r²SCAN + defect scattering theory gives interstitial Cl in Al3Zr4 (space group P6/mmm) (remark: not checked against measurements; a host atom left its site as it relaxed) a direction-averaged residual resistivity per atomic percent in the dilute limit of 30.6 μΩ cm per at.%, a residual resistivity increase per at.% of defects along [100], dilute limit of 38.2 μΩ cm per at.% and an out-of-plane (c-axis) residual resistivity per at.%, dilute limit of 15.2 μΩ cm per at.%.
optB88-vdW//r²SCAN+rVV10 predicts that HfI4 adsorbed on a full inhibitor layer of butylphosphonic acid (bound by BuPO3H2 + OH* → PC4H10O3* + H2O; 3.4 per nm²) on amorphous SiO2 with 4.1 OH per nm² (1.45 nm² cell) (remark: not checked against measurements; one patch of a glass that a learned potential made; the slab has a lower form) has an adsorption energy for molecular (undissociated) adsorption, negative if favourable of -1.69 eV.
LAK on r²SCAN geometries gives an O atom (bonded to 1 In, 1 Ga and 2 Zn; 2.66 Å from the defect) at interstitial H (charge -1; as H on metal; nearest metals Ga at 1.6 Å, Zn at 2.5 Å, Zn at 2.8 Å, Ga at 3.1 Å and Ga at 3.2 Å) in amorphous InGaZnO4 quenched at 270 K/ps (remark: such values missed their lab check; a learned potential made the glass; usually not the lowest form at this charge) a NQCC C_Q for ¹⁷O of 3.61 MHz.
r²SCAN with semicore states gives an O atom (bonded to 1 In and 3 Zn at 1.99 to 2.07 Å) in a-In–Ga–Zn–O with cation ratio In:Ga:Zn = 3:1:2 (non-defective cell, melt-quench realization 3) (remark: such values missed their lab check; a learned potential made the glass) a NQCC C_Q for ¹⁷O of -1.63 MHz.
r²SCAN ΔSCF on r²SCAN+rVV10 geometries predicts that a C atom (in C6H18HfN3; bonded to 3 H and N; C-N 1.45 Å) of the adsorbed product of the step Hf(NMe2)4 → Hf(NMe2)3* + NMe2* on bare Mo(110) (coverage 0.89 per nm²) (remark: not checked against measurements; the product may have lower forms; the hole is probably overscreened in this small cell; a charge-transfer final state, so the main line may lie higher) has a vacuum-referenced C 1s binding-energy shift (work function of the adsorbate-free surface added) vs. C bonded to 3 H and N in gas-phase tetrakis(dimethylamino)hafnium of -0.46 eV and a final-state (screening) part of the C 1s shift (relative to C bonded to 3 H and N in gaseous Hf(NMe2)4, after adding the adsorbate-free surface's work function) of -1.71 eV.
ωB97M-V/SMD//B3LYP-D4 predicts that the first intermediate in the aqueous cleavage of the Hf-O bond of Hf(OH)3-OTi(OH)3 (a cluster model of doped or mixed HfO2) by H3PO4 (3 further explicit waters, etchant at 1 mol/L, a path on which the metal first binds the new group; at this point: with the bond whole and a new group other than water on the metal) has a Wiberg bond index (WBI) for the Hf-O bond to the departing group of 0.68, a charge of the central Hf in Knizia's intrinsic atomic orbital scheme of 1.70 e and an IAO charge on the leaving O of -0.74 e.
r²SCAN+rVV10//rev-vdW-DF2 predicts that the reaction Ni(cyclo[CCHCHCHCH])(Cp)* → Ni(Cp)* + cyclo[CCHCHCHCH]* on Al/Ni-terminated NiAl(110) (remark: this method puts whole depositions too far uphill) has a reaction energy at infinite separation of the adsorbed species of -0.05 eV.
ωB97X-D3(BJ) gives gaseous PH(CF3)⁺ (singlet, rearranged, cation of: hydrido(trifluoromethyl)phosphorus) a stockholder (Hirshfeld) charge on P of 0.47 e and a stockholder (Hirshfeld) charge on H of 0.08 e.
HSE06 on r²SCAN geometries predicts that an O atom (bonded to 1 In, 1 Ga and 2 Zn; 2.96 Å from the defect) at interstitial H (charge +1; as a hydroxyl; nearest metals Zn at 2.5 Å, In at 2.7 Å, Zn at 2.8 Å, Ga at 3.0 Å and Zn at 3.0 Å) in a-In–Ga–Zn–O with cation ratio In:Ga:Zn = 1:3:2 (remark: such values missed their lab check; a learned potential made the glass) has a NQCC C_Q for ¹⁷O of -4.58 MHz.
HISS predicts that a Si interstitial in 4H-silicon carbide (spin state with total moment 1 μB for defect charge +3 and 0 μB for defect charge +2) (remark: one charge is never the lowest (negative U); such values missed their lab check) has an emission FWHM at 0 K for electron capture in charge state +3 of 0.41 eV and a PL band width W(0 K) for hole capture by the +2 state of 0.45 eV.
ωB97M-V/C-PCM//B3LYP-D4 predicts that the aqueous cleavage of the Si-O bond of Si(NH2)(OH)2-OSiH3 (a cluster model of silicon oxynitride) by HF2⁻ (3 further explicit waters, etchant at 1 mol/L, associative path) (remark: this method missed its lab check) has a ΔG of the reactant complex vs. separated reactants (25 °C) of 18.1 kJ mol⁻¹, a first transition-state free energy referenced to the reactants at infinite separation (silicon–fluorine bond formation, 25 °C) of 48.3 kJ mol⁻¹, a ΔG for forming the first intermediate, an adduct, from the separate reactants at 25 °C of -20.8 kJ mol⁻¹, a Gibbs free energy change ΔG on going from the separated reactants to the second TS (Si–F bond formation) at 25 °C of 33.4 kJ mol⁻¹, a free energy of intermediate 2 (an adduct) with respect to the isolated reactants at 25 °C of -17.7 kJ mol⁻¹ and a Gibbs free energy change from the isolated reactants to transition state 3 (silicon–oxygen bond scission) at 25 °C of 34.7 kJ mol⁻¹.
a collision-limit estimate on ωB97M(2)//PBE0-D3(BJ) gives the gas-phase reaction Sn(NEtMe)2 → Sn(NEtMe) + NEtMe (remark: not checked against measurements) a log10(k∞,max/s⁻¹) at 200 °C of -7.7, a log10(k∞,max/s⁻¹) at 300 °C of -2.8 and a log10(k∞,max/s⁻¹) at 400 °C of 0.7.
scalar-relativistic Hartree-Fock predicts that the cobalt–xenon neutral-atom pair in isolation (lowest-energy state found, with respect to the isolated atoms) (remark: not checked against measurements) has a pair potential V(r) at r = 0.3 Å of 8963.6 eV, a pair potential V(r) at r = 0.35 Å of 6041.7 eV, a pair potential V(r) at r = 0.4 Å of 4241.7 eV, a pair potential V(r) at r = 0.45 Å of 3030.2 eV, a pair potential V(r) at r = 0.5 Å of 2161.9 eV and a pair potential V(r) at r = 0.6 Å of 1170.1 eV.
optB86b-vdW gives a 5-layer stack of BN in Ab Bc Ab Bc Ca stacking (site letters run upward through the stack, cations lowercase and anions uppercase) (remark: not checked against measurements) a calculated band gap of 4.19 eV.
HSE06 on r²SCAN geometries predicts that an O atom (bonded to 3 Ga; 2.83 Å from the defect) at an O vacancy holding one H (charge -1; as H on metal; the missing O was bonded to 2 In and 1 Ga; nearest metals Ga at 1.7 Å, In at 2.3 Å, In at 2.4 Å, Ga at 3.1 Å and In at 3.2 Å) in amorphous In-Ga-O with In:Ga = 1:1 (remark: such values missed their lab check; a learned potential made the glass; metals trap two of the electrons, and in HSE06 such forms are almost never as stable as charge +1) has a NQCC C_Q for ¹⁷O of 5.67 MHz.
ωB97X-D3(BJ) gives gaseous BrF4 (name: bromine tetrafluoride) a zero-point vibrational energy of 0.226 eV, a lowest normal-mode frequency (harmonic) of 137 cm^-1 and a highest harmonic vibrational frequency of 626 cm^-1.
r²SCAN ΔSCF on r²SCAN+rVV10 geometries gives a C atom (in C2H5; bonded to 3 H and C; one of 2 alike) of reacted GaEt3 (split into C2H5Ga (on Ru) and 2 × C2H5 (on Ru)) on adsorbate-free Ru(0001) (surface coverage 0.99 nm⁻²) (remark: its lab check passed, but had no case like this; other products may be lower) a C 1s core-level binding energy relative to E_F (calibrated against one experimental peak) of 284.66 eV.
PW6B95-D3(BJ)//ωB97X-D3(BJ) predicts that the gas-phase ligand-exchange reaction AlCl3 + SiH2I2 → AlCl2I + SiH2ClI (remark: not checked against measurements) has an enthalpy change of the reaction at 298 K of -1.4 kJ mol⁻¹.
scalar-relativistic r²SCAN predicts that the gallium–palladium neutral-atom pair in isolation (lowest state identified, spin-unrestricted SCF) has an expectation value of S² at a separation of 0.7 Å of 0.76, an expectation value of S² at a separation of 0.8 Å of 0.76, an expectation value of S² at a separation of 0.9 Å of 3.76, an expectation value of S² at a separation of 1 Å of 3.76, an expectation value of S² at a separation of 1.1 Å of 0.76 and an expectation value of S² at a separation of 1.2 Å of 0.76.
PBEsol (partly with r²SCAN force constants) + T-matrix and Boltzmann transport predicts that Nb on C's site in C (space group Fd-3m) (charge +1, Nb relaxed off the site, no free-carrier scattering) (remark: the same calculation in r2SCAN missed its lab check on dopants that give free carriers; from a small supercell, whose images affect the defect strongly) has a k_L (300 K, defect conc. 1e17 cm⁻³) of 2280 W/m·K, a κ_ph (T = 300 K, n_def = 1 × 10¹⁸ cm⁻³) of 2080 W/m·K, a lattice thermal conductivity κ_l (300 K, 1e19 defects/cm³) of 1330 W/m·K and a phonon thermal conductivity at room temperature and a defect density of 1 × 10²⁰ cm⁻³ of 431 W/m·K.
scalar-relativistic CCSD(T) gives an isolated pair of neutral Te and Os atoms (lowest electronic state found, head-on collision, by centre-of-mass energy) (remark: not checked against measurements) an internuclear separation at closest approach for E = 300 eV of 1.010 Å.
a mean-field microkinetic model on r²SCAN+rVV10//rev-vdW-DF2 (worse than guessing on published processes) gives thermal atomic layer deposition of CoSi on the Co/Si-terminated CoSi(100) surface with CoCl2(tmeda), SiCl4 and H2 dosed in that order (doses: 10 Pa for 2 s then 100 Pa for 10 s then 100 Pa for 10 s, with 5 s purges, tmeda: tetramethylethylenediamine) (remark: this model missed its lab check; growth from the precursor alone may be false; the precursor already loosens a ligand as it lands; the model has no sink for the precursor's carbon, so any that stays limits growth; the slab's lower magnetic state isn't used; self-limited growth, off the film's composition) a net Co atom uptake per ALD cycle at 300 °C of 4.0 atoms/nm², a net Si atom uptake per ALD cycle at 300 °C of 1.9 atoms/nm², a net Co atom uptake per ALD cycle at 400 °C of 2.7 atoms/nm² and a net Si atom uptake per ALD cycle at 400 °C of 0.16 atoms/nm².
binary-encounter-Bethe (BEB) theory on Hartree-Fock orbitals with an ωB97M-V threshold predicts that gaseous Zn(allyl)Me (name: (allyl)(methyl)zinc) (remark: not checked against measurements) has a 10 eV total electron ionisation (EI) cross-section of 0.359 Å², a 12 eV total electron ionisation (EI) cross-section of 0.925 Å², a 15 eV total electron ionisation (EI) cross-section of 2.26 Å², a 20 eV total electron ionisation (EI) cross-section of 5.13 Å², a 30 eV total electron ionisation (EI) cross-section of 9.27 Å² and a 50 eV total electron ionisation (EI) cross-section of 12.7 Å².
r²SCAN+rVV10 predicts that one Ta atom on freestanding single-layer h-BN with an isolated N monovacancy (remark: this method missed its lab check) has a saddle-point energy for passing through, measured from the free-atom limit of -2.82 eV, a transition-state energy for passing through the sheet, relative to bulk Ta of 5.48 eV and a saddle-point energy for permeation through the sheet, relative to an adatom on the pristine sheet of -2.02 eV.